Relaxed structures from a DFT study of a single Co adatom on one layer of pseudomorphic Ru on Pt(111)

They can include metastable forms and reference structures, such as a clean host or a free molecule. Learned potentials proposed many of the starting structures, and made any amorphous part.

A clean slab (Pt48Ru16), relaxed in r2SCAN+rVV10 with the first 32 atoms held:
64
Lattice="11.1036 0 0 5.5518 9.616 0 0 0 22.3" pbc="T T F"
Pt 1.388 0.801 2
Pt 4.163 0.801 2
Pt 6.939 0.801 2
Pt 9.715 0.801 2
Pt 2.776 3.205 2
Pt 5.551 3.205 2
Pt 8.327 3.205 2
Pt 11.103 3.205 2
Pt 4.163 5.609 2
Pt 6.939 5.609 2
Pt 9.715 5.609 2
Pt 12.491 5.609 2
Pt 5.551 8.013 2
Pt 8.327 8.013 2
Pt 11.103 8.013 2
Pt 13.879 8.013 2
Pt 2.776 1.603 4.266
Pt 5.551 1.603 4.266
Pt 8.327 1.603 4.266
Pt 11.103 1.603 4.266
Pt 4.164 4.007 4.266
Pt 6.939 4.007 4.266
Pt 9.715 4.007 4.266
Pt 12.491 4.007 4.266
Pt 5.551 6.411 4.266
Pt 8.327 6.411 4.266
Pt 11.103 6.411 4.266
Pt 13.879 6.411 4.266
Pt 6.939 8.815 4.266
Pt 9.715 8.815 4.266
Pt 12.491 8.815 4.266
Pt 15.267 8.815 4.266
Pt 1.388 2.404 6.531
Pt 4.163 2.404 6.531
Pt 6.94 2.404 6.531
Pt 9.715 2.404 6.531
Pt 2.776 4.803 6.525
Pt 8.327 4.803 6.525
Pt 4.164 7.212 6.531
Pt 6.939 7.212 6.531
Pt 9.716 7.212 6.531
Pt 12.491 7.212 6.531
Pt 5.551 9.611 6.525
Pt 11.103 9.611 6.525
Pt 2.776 0 6.572
Pt 8.327 0 6.572
Pt 5.551 4.808 6.572
Pt 11.103 4.808 6.572
Ru 5.551 3.137 8.649
Ru 11.103 3.137 8.649
Ru 2.776 3.191 8.635
Ru 8.327 3.191 8.635
Ru 8.327 7.945 8.649
Ru 13.879 7.945 8.649
Ru 5.551 7.999 8.635
Ru 11.103 7.999 8.635
Ru 1.329 0.842 8.658
Ru 4.222 0.842 8.658
Ru 6.881 0.842 8.658
Ru 9.774 0.842 8.658
Ru 4.105 5.65 8.658
Ru 6.998 5.65 8.658
Ru 9.657 5.65 8.658
Ru 12.549 5.65 8.658

A clean slab (Pt48Ru16), relaxed in PBEsol with the first 32 atoms held:
64
Lattice="11.0829 0 0 5.5415 9.5981 0 0 0 22.2585" pbc="T T F"
Pt 1.385 0.8 1.996
Pt 4.156 0.8 1.996
Pt 6.926 0.8 1.996
Pt 9.697 0.8 1.996
Pt 2.77 3.2 1.996
Pt 5.541 3.2 1.996
Pt 8.312 3.2 1.996
Pt 11.082 3.2 1.996
Pt 4.156 5.599 1.996
Pt 6.926 5.599 1.996
Pt 9.697 5.599 1.996
Pt 12.468 5.599 1.996
Pt 5.541 7.999 1.996
Pt 8.312 7.999 1.996
Pt 11.082 7.999 1.996
Pt 13.853 7.999 1.996
Pt 2.77 1.6 4.259
Pt 5.541 1.6 4.259
Pt 8.312 1.6 4.259
Pt 11.082 1.6 4.259
Pt 4.156 4 4.259
Pt 6.926 4 4.259
Pt 9.697 4 4.259
Pt 12.468 4 4.259
Pt 5.541 6.399 4.259
Pt 8.312 6.399 4.259
Pt 11.082 6.399 4.259
Pt 13.853 6.399 4.259
Pt 6.926 8.799 4.259
Pt 9.697 8.799 4.259
Pt 12.468 8.799 4.259
Pt 15.239 8.799 4.259
Pt 1.386 2.401 6.507
Pt 4.154 2.401 6.507
Pt 6.928 2.401 6.507
Pt 9.696 2.401 6.507
Pt 2.77 4.798 6.507
Pt 8.312 4.798 6.507
Pt 4.157 7.2 6.507
Pt 6.925 7.2 6.507
Pt 9.698 7.2 6.507
Pt 12.466 7.2 6.507
Pt 5.541 9.597 6.507
Pt 11.082 9.597 6.507
Pt 2.77 0 6.552
Pt 8.312 0 6.552
Pt 5.541 4.8 6.552
Pt 11.082 4.8 6.552
Ru 1.325 0.835 8.611
Ru 4.215 0.835 8.611
Ru 6.867 0.835 8.611
Ru 9.757 0.835 8.611
Ru 5.541 3.131 8.611
Ru 11.082 3.131 8.611
Ru 2.77 3.2 8.593
Ru 8.312 3.2 8.593
Ru 4.096 5.634 8.611
Ru 6.986 5.634 8.611
Ru 9.637 5.634 8.611
Ru 12.527 5.634 8.611
Ru 8.312 7.93 8.611
Ru 13.853 7.93 8.611
Ru 5.541 7.999 8.593
Ru 11.082 7.999 8.593

A clean slab (Pt48Ru16), relaxed in RPBE with the first 32 atoms held:
64
Lattice="11.2939 0 0 5.6469 9.7808 0 0 0 22.6822" pbc="T T F"
Pt 1.411 0.815 2.034
Pt 4.235 0.815 2.034
Pt 7.058 0.815 2.034
Pt 9.882 0.815 2.034
Pt 2.823 3.26 2.034
Pt 5.647 3.26 2.034
Pt 8.47 3.26 2.034
Pt 11.294 3.26 2.034
Pt 4.235 5.705 2.034
Pt 7.058 5.705 2.034
Pt 9.882 5.705 2.034
Pt 12.705 5.705 2.034
Pt 5.647 8.151 2.034
Pt 8.47 8.151 2.034
Pt 11.293 8.151 2.034
Pt 14.117 8.151 2.034
Pt 2.823 1.63 4.34
Pt 5.647 1.63 4.34
Pt 8.47 1.63 4.34
Pt 11.294 1.63 4.34
Pt 4.235 4.075 4.34
Pt 7.058 4.075 4.34
Pt 9.882 4.075 4.34
Pt 12.705 4.075 4.34
Pt 5.647 6.521 4.34
Pt 8.47 6.52 4.34
Pt 11.294 6.521 4.34
Pt 14.117 6.52 4.34
Pt 7.058 8.966 4.34
Pt 9.882 8.966 4.34
Pt 12.705 8.966 4.34
Pt 15.529 8.966 4.34
Pt 1.413 2.446 6.626
Pt 4.233 2.446 6.626
Pt 7.06 2.446 6.626
Pt 9.88 2.446 6.626
Pt 2.823 4.888 6.626
Pt 8.47 4.888 6.626
Pt 4.237 7.337 6.626
Pt 7.057 7.337 6.626
Pt 9.884 7.337 6.626
Pt 12.703 7.337 6.626
Pt 5.647 9.779 6.626
Pt 11.294 9.779 6.626
Pt 2.823 0 6.691
Pt 8.47 0 6.691
Pt 5.647 4.89 6.691
Pt 11.294 4.89 6.691
Ru 2.823 3.26 8.742
Ru 8.47 3.26 8.742
Ru 5.647 8.151 8.742
Ru 11.293 8.151 8.742
Ru 1.326 0.864 8.768
Ru 4.32 0.864 8.768
Ru 6.973 0.864 8.768
Ru 9.967 0.864 8.768
Ru 5.647 3.162 8.768
Ru 11.293 3.162 8.768
Ru 4.15 5.755 8.768
Ru 7.143 5.755 8.768
Ru 9.797 5.755 8.768
Ru 12.79 5.755 8.768
Ru 8.47 8.052 8.768
Ru 14.117 8.052 8.768
